First-principles data

the reactant complex of the gas-phase ligand exchange ZrH3Cl + BH3 → ZrH4 + BH2Cl, singlet
functional: ωB97X-D3(BJ)
interatomic distance R(Zr-Cl) for the bond cleaved during the reaction: 2.33 angstrom
Zr-Cl Mayer bond order (bond broken by the reaction): 1.10
interatomic distance R(B-H) for the bond cleaved during the reaction: 1.26 angstrom
B-H Mayer bond order (bond broken by the reaction): 0.71
d(Zr–H) for the bond formed by the reaction: 2.09 angstrom
Mayer bond index of the Zr-H bond that the reaction creates: 0.26